With PET-OMat-S (machine-learned potential), we obtain for Ta2Nb3P5 (space group P-6m2) a G_Hill of 119.3 GPa, a VRH Young's modulus of 296.1 GPa, an elastic stiffness constant C11 of 273.9 GPa, an elastic stiffness constant C12 of 120.9 GPa, an elastic stiffness constant C13 of 131.4 GPa and an elastic stiffness constant C33 of 443.2 GPa. With PBEsol, we obtain for In₂GaAlSb₄ (space group Pm) (remark: doubtful) a G_Hill of 22.62 GPa, a VRH Young's modulus of 58.34 GPa, a Poisson's ratio (Hill) of 0.290, a theoretical Vickers hardness (Hv, empirical model) of 3.416 GPa, an aggregate compressional wave velocity VP of 3.785 km/s and a vt (polycrystal) of 2.060 km/s. With SevenNet-0 (machine-learned potential), we obtain for Zr₃Co₃GeSi₂ (space group P-62m) a G_Hill of 54.01 GPa, a VRH Young's modulus of 145.2 GPa, an elastic stiffness constant C11 of 215.8 GPa, an elastic stiffness constant C12 of 118.1 GPa, an elastic stiffness constant C13 of 132.8 GPa and an elastic stiffness constant C33 of 201.9 GPa. Calculations on Cu₂ZnTiS₄ (space group Pmn2₁) with MACE-MPA-0 (machine-learned potential) yield a G_Hill of 22.34 GPa, a VRH Young's modulus of 60.49 GPa and a ΔE (vs. I-42m phase) of 2.00 meV/atom. With MACE-MPA-0 (machine-learned potential), we obtain for NbWCo4 (space group F-43m) a G_Hill of 85.69 GPa, a VRH Young's modulus of 229.6 GPa, an elastic stiffness constant C11 of 345.2 GPa, an elastic stiffness constant C12 of 185.6 GPa and an elastic stiffness constant C44 of 89.87 GPa. With PBEsol, we obtain for HgZnTe₂ (space group P6₃mc) a G_Hill of 17.02 GPa, a VRH Young's modulus of 45.30 GPa, an elastic stiffness constant C11 of 66.69 GPa, an elastic stiffness constant C12 of 35.39 GPa, an elastic stiffness constant C13 of 29.17 GPa and an elastic stiffness constant C33 of 80.94 GPa. Calculations on dicalcium germanate (space group P2₁/c) (on the lattice of Ca2SiO4) with PBEsol yield a G_Hill of 37.87 GPa, a VRH Young's modulus of 101.3 GPa, a Poisson's ratio (Hill) of 0.337, an aggregate compressional wave velocity VP of 6.318 km/s and a vt (polycrystal) of 3.132 km/s. Calculations on Pb₂ZrSnO₆ (space group P4/mmm) with SevenNet-l3i5 (machine-learned potential) yield a G_Hill of 74.00 GPa, a VRH Young's modulus of 190.6 GPa, an elastic stiffness constant C11 of 246.9 GPa, an elastic stiffness constant C12 of 119.3 GPa, an elastic stiffness constant C13 of 86.92 GPa and an elastic stiffness constant C33 of 266.1 GPa. Calculations on h-scandium(III) nitride (started as wurtzite) with PBE yield a G_Hill of 70.15 GPa, a VRH Young's modulus of 183.8 GPa, an energy relative to the rock-salt phase of 100.8 meV/atom and a Poisson's ratio (Hill) of 0.310. Calculations on Hf₂GeSiO₈ (space group I-4) with PBEsol yield a G_Hill of 104.0 GPa, a VRH Young's modulus of 273.5 GPa, an elastic stiffness constant C11 of 442.6 GPa, an elastic stiffness constant C12 of 196.3 GPa and an elastic stiffness constant C13 of 150.2 GPa. With SevenNet-0 (machine-learned potential), we obtain for Sr2TiBiO6 (space group P4/mmm) a G_Hill of 68.90 GPa, a VRH Young's modulus of 177.0 GPa, an elastic stiffness constant C11 of 226.0 GPa, an elastic stiffness constant C12 of 105.9 GPa, an elastic stiffness constant C13 of 76.04 GPa and an elastic stiffness constant C33 of 264.3 GPa. Calculations on Sn₃SiO₈ (space group R-3) with MACE-MPA-0 (machine-learned potential) yield a G_Hill of 113.6 GPa, a VRH Young's modulus of 293.1 GPa, an elastic stiffness constant C11 of 417.9 GPa, an elastic stiffness constant C12 of 174.2 GPa, an elastic stiffness constant C13 of 119.1 GPa and an elastic stiffness constant C33 of 440.3 GPa. With PET-MAD-S 1.6 (machine-learned potential), we obtain for zirconium(IV) carbide (space group F-43m) (on the lattice of SnC) a G_Hill of 48.03 GPa, a VRH Young's modulus of 131.0 GPa, an elastic stiffness constant C11 of 200.3 GPa, an elastic stiffness constant C12 of 139.7 GPa and an elastic stiffness constant C44 of 65.38 GPa. Measurements on unstrained ZrC (Fm-3m) find a shear modulus of 172 GPa (single crystal, 298 K) and a Young's modulus of 400 GPa (298 K). With PBE+D3, we obtain for MgHgI₄ (space group P-4m2) a G_Hill of 4.94 GPa, a VRH Young's modulus of 13.25 GPa, an elastic stiffness constant C11 of 32.39 GPa, an elastic stiffness constant C12 of 3.07 GPa and an elastic stiffness constant C13 of 10.04 GPa. With PET-OMat-S (machine-learned potential), we obtain for TaNbC₂ (space group P-6m2) a G_Hill of 188.3 GPa, a VRH Young's modulus of 463.8 GPa, an elastic stiffness constant C11 of 523.0 GPa, an elastic stiffness constant C12 of 135.9 GPa, an elastic stiffness constant C13 of 171.5 GPa and an elastic stiffness constant C33 of 601.1 GPa. Calculations on Ni₂Co₅Pt₃ (space group P3m1) with PET-OMat-S (machine-learned potential) yield a G_Hill of 65.19 GPa, a VRH Young's modulus of 177.1 GPa, an elastic stiffness constant C11 of 371.9 GPa, an elastic stiffness constant C12 of 160.2 GPa, an elastic stiffness constant C13 of 125.4 GPa and an elastic stiffness constant C33 of 323.3 GPa. With PBE, we obtain for CdAs (space group Pbca) a G_Hill of 21.60 GPa and a VRH Young's modulus of 56.50 GPa. Calculations on copper monobromide (space group F-43m) (on the lattice of CuCl) with PBE yield a G_Hill of 3.68 GPa, a VRH Young's modulus of 10.91 GPa, an elastic stiffness constant C11 of 95.06 GPa, an elastic stiffness constant C12 of 92.05 GPa and an elastic stiffness constant C44 of 6.60 GPa. When unstrained CuBr (F-43m) is measured, the C11 is 43.5 GPa, the C12 is 34.9 GPa and the C44 is 14.7 GPa. With AM05, we obtain for wurtzite boron antimonide a G_Hill of 86.68 GPa, a VRH Young's modulus of 201.0 GPa, an elastic stiffness constant C11 of 226.1 GPa, an elastic stiffness constant C12 of 44.21 GPa and an elastic stiffness constant C13 of 22.25 GPa. With SevenNet-0 (machine-learned potential), we obtain for Sr2ZrNbO6 (space group P4/mmm) a G_Hill of 71.48 GPa, a VRH Young's modulus of 186.2 GPa, an elastic stiffness constant C11 of 301.9 GPa, an elastic stiffness constant C12 of 80.86 GPa, an elastic stiffness constant C13 of 85.94 GPa and an elastic stiffness constant C33 of 303.9 GPa. With MACE-MPA-0+D3(BJ) (machine-learned potential), we obtain for ZnSn₅O₆ (space group Cm) a G_Hill of 16.70 GPa, a VRH Young's modulus of 44.70 GPa and a Poisson's ratio (Hill) of 0.338. With GFN1-xTB (tight binding), we obtain for fluorite-type cobalt disilicide a G_Hill of 43.83 GPa, a VRH Young's modulus of 121.3 GPa, an elastic stiffness constant C11 of 217.0 GPa, an elastic stiffness constant C12 of 151.4 GPa and an elastic stiffness constant C44 of 53.21 GPa. Experiment gives it a Young's modulus of 160 GPa, a C11 of 225 GPa (single crystal, 298 K, ultrasonic), a C12 of 138 GPa (single crystal, 298 K, ultrasonic) and a C44 of 84 GPa (single crystal, 298 K, ultrasonic). With r2SCAN+D3(BJ), we obtain for HgZn₃S₂Se₂ (space group P3m1) a G_Hill of 25.87 GPa, a VRH Young's modulus of 68.89 GPa, an elastic stiffness constant C11 of 101.6 GPa, an elastic stiffness constant C12 of 52.14 GPa and an elastic stiffness constant C13 of 44.58 GPa. Calculations on 3R-tungsten(IV) sulfide with PBE+D3(BJ) yield a G_Hill of 48.90 GPa, a VRH Young's modulus of 117.6 GPa, an E − E_2H of 0.47 meV/atom and a Poisson's ratio (Hill) of 0.203. In the lab, WS2 (P63/mmc) shows a Young's modulus of 302.4 GPa (monolayer). Calculations on LiBF4 (space group P-43m) with PBE yield a G_Hill of 16.48 GPa, a VRH Young's modulus of 43.24 GPa, an elastic stiffness constant C11 of 68.90 GPa, an elastic stiffness constant C12 of 23.12 GPa and an elastic stiffness constant C44 of 13.19 GPa. Calculations on PtCu2Ga2 (space group R3m) with PET-OMat-S (machine-learned potential) yield a G_Hill of 25.02 GPa, a VRH Young's modulus of 70.04 GPa, an elastic stiffness constant C11 of 139.3 GPa, an elastic stiffness constant C12 of 106.3 GPa, an elastic stiffness constant C13 of 90.57 GPa and an elastic stiffness constant C33 of 200.8 GPa. Calculations on R8 Si (space group R-3) with LDA (remark: doubtful) yield a G_Hill of 69.80 GPa, a VRH Young's modulus of 166.2 GPa, a Poisson's ratio (Hill) of 0.191, a theoretical Vickers hardness (Hv, empirical model) of 10.54 GPa, an aggregate compressional wave velocity VP of 8.262 km/s and a vt (polycrystal) of 5.109 km/s. In the lab, Si (Fd-3m) shows a shear modulus of 65.97 GPa (298 K, quasi-isotropic), a Poisson's ratio of 0.27 (single crystal, in (100) plane), a longitudinal speed of sound of 8.99 km/s (single crystal) and a transverse speed of sound of 5.41 km/s. In the lab, Si (diamond, Fd-3m) shows a Knoop hardness of 1150 kgf/mm² (300 K). In the lab, Si (phase not stated) shows a Young's modulus of 164 GPa (polycrystal, indentation modulus, as-grown fluidized-bed granules, nanoindentation). Calculations on ScAl₅N₆ (space group C2/m) with PET-OMat-S+D3(BJ) (machine-learned potential) yield a G_Hill of 189.8 GPa, a VRH Young's modulus of 460.1 GPa, a Poisson's ratio (Hill) of 0.212, an aggregate compressional wave velocity VP of 11.15 km/s, a vt (polycrystal) of 6.741 km/s and a θD from elastic constants of 1077 K. Calculations on CoPtAl₂ (space group P3m1) with EAM (force field) (remark: doubtful: it relaxed to a cell whose proportions differ from the given one's by over 8%) yield a G_Hill of 44.01 GPa, a VRH Young's modulus of 118.2 GPa, an elastic stiffness constant C11 of 218.3 GPa, an elastic stiffness constant C12 of 118.6 GPa, an elastic stiffness constant C13 of 85.97 GPa and an elastic stiffness constant C33 of 148.3 GPa. With MACE-MPA-0 (machine-learned potential), we obtain for TiAg (space group Pm-3m) a G_Hill of 27.07 GPa, a VRH Young's modulus of 74.59 GPa, an elastic stiffness constant C11 of 108.8 GPa, an elastic stiffness constant C12 of 98.21 GPa, an elastic stiffness constant C44 of 66.95 GPa and a Poisson's ratio (Hill) of 0.378. With EAM (force field), we obtain for MoAl₅ (space group P6₃22) a G_Hill of 18.85 GPa, a VRH Young's modulus of 51.63 GPa, an elastic stiffness constant C11 of 98.67 GPa, an elastic stiffness constant C12 of 56.36 GPa, an elastic stiffness constant C13 of 45.11 GPa and an elastic stiffness constant C33 of 103.1 GPa. With PET-MAD-S 1.6+D3(BJ) (machine-learned potential), we obtain for InAl₂P₃ (space group I-4m2) (on the lattice of InAl2As3) a G_Hill of 38.93 GPa, a VRH Young's modulus of 93.08 GPa, an elastic stiffness constant C11 of 108.8 GPa, an elastic stiffness constant C12 of 11.83 GPa, an elastic stiffness constant C13 of 32.27 GPa and an elastic stiffness constant C33 of 88.12 GPa.